## C3H5N3O8 (#36), at 4 GPa
HSE06+D3(BJ) results
remark: doubtful
electron effective mass m*: 5.86 m₀

## Mg4LaGe3 (#123)
vdW-DF-C09 results
E_form: -0.44 eV per atom

## C6H3I3 (#19), at 6 GPa
r2SCAN+D3(BJ) results
remark: doubtful: two programs disagree under rVV10
electron effective mass m*: 1.02 m₀

## Mo4Cu3 (#69)
vdW-DF2 results
remark: doubtful: it includes the strain energy of another functional's geometry
E_form: 0.32 eV per atom

## LiAg2TaSe4 (Ima2)
DFT-HSE06 results
remark: doubtful: it includes the strain energy of another functional's geometry
total energy with respect to the P-42m-ordered phase: 262.3 meV atom⁻¹

## ScAl3N4 (#215)
DFT-PBEsol results
median energy of optical transitions: 6.798 eV
total energy with respect to the Amm2-ordered phase: -5.799 meV atom⁻¹

## titanium monoselenide (#62), ε_[001] = -0.8%, uniaxial
PET-OMat-S (machine-learned potential) results
energy relative to the unstrained structure: 0.450 meV atom⁻¹
σ_uniaxial (tensile > 0): -0.970 GPa

## Ni2AuAgSn4 (P2/m)
PBEsol+DMFT results
largest long-lived d-shell local moment in the paramagnetic state: 0.065 μB
maximum equal-time d-shell moment: 0.960 μB
quasi-particle mass in units of the bare band mass: 1.113

## BaZrPd2Sb2 (#164), (0001) in-plane biaxial strain of +3%, no out-of-plane cell relaxation
DFT-HSE06 results
calculated VBM–CBM gap: 0.00 eV

## HP1-silicon disulfide
rev-vdW-DF2 results
electron effective mass m*: 0.56 m₀

## YRhH6 (#166), ε_[0001] = -3%, uniaxial
DFT-PBEsol results
energy relative to the unstrained structure: 2.484 meV atom⁻¹
σ_uniaxial (tensile > 0): -3.374 GPa

## CuAuInAlTe4 (I-4), -1.6% biaxial strain in the (110) plane
DFT-r2SCAN results
average volume per atom: 29.6 Å^3/atom

## Hf2ZnO (Cmcm)
DFT-HSE06 results
average volume per atom: 15.1 Å^3/atom

## Al7PAs4Sb2 (#160)
PET-MAD-S 1.6 (machine-learned potential) results
bulk modulus: 63 GPa

## CoPd2 (#71), biaxially strained by +1.5% in the (001) plane
MS-B86bl results
net magnetic moment μ: 0.89 Bohr magnetons per atom

## RbLiCuP (#11)
DFT-HSE06 results
electron effective mass m*: 0.36 m₀

## Ti2CN (C2/m)
rMS-RPBEl results
near-Fermi-level density of states (DOS, window half-width ≈ 0.2 eV): 0.309 states/eV per atom

## CsGeS3 (#2), in the unit cell of CsSnS3
DFT-PBEsol results
mean nearest-neighbour distance: 2.484 Å
⟨d⟩ from the Ge site to its 5 NNs: 2.392 Å

## Ga4BP4Sb (#160)
BLYP results
near-Fermi-level density of states (DOS, window half-width ≈ 0.2 eV): 0.074 states/eV per atom

## Lu2Pt2In (#127)
SevenNet-0 (machine-learned potential) results
Voigt–Reuss–Hill shear modulus: 27.03 GPa
VRH Young's modulus: 74.76 GPa
elastic tensor component C11: 136.5 GPa
elastic tensor component C12: 96.29 GPa
elastic tensor component C13: 92.16 GPa
elastic tensor component C33: 126.1 GPa

## AgMnSnSe4 (Imma)
PET-OMat-S (machine-learned potential) results
Voigt–Reuss–Hill shear modulus: 17.32 GPa
VRH Young's modulus: 45.76 GPa
ν (Hill average): 0.321
longitudinal sound velocity vl (polycrystalline): 3.361 km/s
polycrystalline transverse sound velocity: 1.727 km/s
Debye temperature from elastic wave velocities: 198.6 K

## Fe3GaN (#63)
LDA (VWN) results
near-Fermi-level density of states (DOS, window half-width ≈ 0.2 eV): 0.916 states/eV per atom
spin polarisation near the Fermi level: -56.15 %
maximum atom-resolved spin moment: 1.749 μB

## PtNi2In (#119)
rMS-RPBEl results
E_form: -0.18 eV per atom

## Rh2CoBi (I4/mmm)
DFT-HSE06 results
remark: doubtful: it relaxed to a cell whose proportions differ from the given one's by over 8%
min. optical phonon freq. at Γ (imag. as negative): 100.1 1/cm

## Fe4Cd3Ge (#123), in the unit cell of Fe4Al3Ge
PET-OMat-S (machine-learned potential) results
bulk modulus: 296 GPa

## lithium aluminum oxide (#194), at 12 GPa
DFT-HSE06 results
electron effective mass m*: 0.54 m₀

## WMoS3Se, 2D sheet, uniaxial ΔL/L0 = -2% along the in-plane direction orthogonal to a shortest lattice vector
PET-OMat-S (machine-learned potential) results
min. optical phonon freq. at Γ (imag. as negative): 126.2 1/cm

## HfZrIr2Co2Pb2 (P-4m2)
DFT-r2SCAN results
remark: doubtful: it relaxed to a cell whose proportions differ from the given one's by over 8%
bulk modulus: 169 GPa

## NbRu5Al4 (#123)
TM results
average volume per atom: 13.8 Å^3/atom

## Sc4Co2NiZn (#166), ε_[1-100] = +4.5%, uniaxial
DFT-r2SCAN results
average lateral strain: -1.321 %

## Hf6VSb2 (#189), [1-100]–[0001] shear strain: +3.6%
DFT-r2SCAN results
mean nearest-neighbour distance: 2.802 Å
shortest center-to-vertex distance in the V coordination polyhedron: 2.598 Å
maximum first-shell V–neighbour separation r_max: 2.655 Å

## Ba3NiN2O (#123)
DFT-r2SCAN results
net magnetic moment μ: 0.29 Bohr magnetons per atom